Calculations on Pd2SrP2 in I4/mmm (r2SCAN structure) with DFT-PBEsol yield a product of bulk resistivity and electron mean free path for current along a, with constant mean free path of 16.7 ×10⁻¹⁶ Ω m², a resistivity–mean free path product for transport along c, constant-λ approximation of 10.0 ×10⁻¹⁶ Ω m² and a product of bulk resistivity and electron mean free path ρ0λ (constant λ, conductivity averaged over directions) of 13.7 ×10⁻¹⁶ Ω m².
Calculations on a C atom (bonded to 3 H and C; one of 3 alike) of intact adsorbed AlEt3 on OH-terminated amorphous HfO2 (6.7 OH nm⁻²) (coverage 0.84 per nm²) with r2SCAN ΔSCF on r2SCAN+rVV10 geometries (remark: not checked against measurements; one small patch, and a learned potential made the glass) yield a C 1s core-level shift (CLS) referenced to the C atom with 3 H and one C as neighbors in an isolated triethylaluminum (TEA) molecule of -1.63 eV, an initial-state part of the C 1s shift (relative to C bonded to 3 H and C in gaseous AlEt3) of -0.58 eV and a final-state (screening) part of the C 1s shift (relative to C bonded to 3 H and C in gaseous AlEt3) of -1.05 eV.